Simulation summary

amorphous InGaZnO4 (cooled at 270 K/ps), O atom (bonded to 2 In and 1 Ga at 1.83 to 2.23 Å), defect-free, quenched sample 7
functional: HSE06 on r2SCAN geometries
remark: such values missed their lab check; a learned potential made the glass
¹⁷O quadrupole coupling constant (C_Q): 5.28 MHz